At the DFT (r2SCAN) level, a LaIr2(100) slab (Fd-3m) (top layer a half-occupied layer of La, then 2 Ir) shows an isotropic surface stress f (tensile positive) of 1.7 N/m.